trigonal Rb3LiHg2F9 (space group P-3m1)
functional: r²SCAN
states at the Fermi level per eV per atom of its element (Hg 5d): 0.39
states at the Fermi level per eV per atom of its element (F 2p): 0.17

orthorhombic MnCo (space group Pmm2)
functional: r²SCAN
states at the Fermi level per eV per atom of its element (Mn 3d): 0.36
states at the Fermi level per eV per atom of its element (Co 3d): 0.62

tetragonal BaIrZn3 (space group P4/nmm)
functional: r²SCAN
states at the Fermi level per eV per atom of its element (Ba 5d): 0.82
states at the Fermi level per eV per atom of its element (Ir 5d): 0.28
states at the Fermi level per eV per atom of its element (Zn 3d): 0.011

orthorhombic Ta6NbIr (space group Cmmm)
functional: r²SCAN
states at the Fermi level per eV per atom of its element (Ta 5d): 0.85
states at the Fermi level per eV per atom of its element (Nb 4d): 1.11
states at the Fermi level per eV per atom of its element (Ir 5d): 0.33

tetragonal La2Rh3AlSi4 (space group P-4m2)
functional: r²SCAN
states at the Fermi level per eV per atom of its element (La 5d): 0.62
states at the Fermi level per eV per atom of its element (La 4f): 0.082
states at the Fermi level per eV per atom of its element (Rh 4d): 0.48
states at the Fermi level per eV per atom of its element (Al 3p): 0.20
states at the Fermi level per eV per atom of its element (Si 3p): 0.38

Ca2Ni3RhAs4 (space group P-4m2)
functional: r²SCAN
states at the Fermi level per eV per atom of its element (Ca 3d): 0.28
states at the Fermi level per eV per atom of its element (Ni 3d): 0.59
states at the Fermi level per eV per atom of its element (Rh 4d): 0.90
states at the Fermi level per eV per atom of its element (As 4s): 0.059
states at the Fermi level per eV per atom of its element (As 4p): 0.41

tetragonal HfCoPt2 (space group I4/mmm)
functional: r²SCAN
states at the Fermi level per eV per atom of its element (Hf 5d): 0.45
states at the Fermi level per eV per atom of its element (Co 3d): 0.55
states at the Fermi level per eV per atom of its element (Pt 5d): 0.15

orthorhombic Ni2AuAl (space group Pmmn)
functional: r²SCAN
states at the Fermi level per eV per atom of its element (Ni 3d): 0.53
states at the Fermi level per eV per atom of its element (Au 5d): 0.11
states at the Fermi level per eV per atom of its element (Al 3p): 0.25

tetragonal Ca2Ni3PtGe4 (space group P-4m2)
functional: r²SCAN
states at the Fermi level per eV per atom of its element (Ca 3d): 0.31
states at the Fermi level per eV per atom of its element (Ni 3d): 0.48
states at the Fermi level per eV per atom of its element (Pt 5d): 0.37
states at the Fermi level per eV per atom of its element (Ge 4s): 0.025
states at the Fermi level per eV per atom of its element (Ge 4p): 0.37

HfRuRhGe (space group I-4m2)
functional: r²SCAN
states at the Fermi level per eV per atom of its element (Hf 5d): 0.20
states at the Fermi level per eV per atom of its element (Ru 4d): 0.30
states at the Fermi level per eV per atom of its element (Rh 4d): 0.24
states at the Fermi level per eV per atom of its element (Ge 4s): 0.019
states at the Fermi level per eV per atom of its element (Ge 4p): 0.15

rhombohedral Sn2AsSe (space group R-3m)
functional: r2SCAN+rVV10
states at the Fermi level per eV per atom of its element (Sn 5s): 0.25
states at the Fermi level per eV per atom of its element (Sn 5p): 0.23
states at the Fermi level per eV per atom of its element (As 4s): 0.023
states at the Fermi level per eV per atom of its element (As 4p): 0.54
states at the Fermi level per eV per atom of its element (Se 4p): 0.49

rhombohedral Ca2Pd17 (space group R-3m)
functional: r²SCAN
states at the Fermi level per eV per atom of its element (Ca 3d): 0.10
states at the Fermi level per eV per atom of its element (Pd 4d): 1.16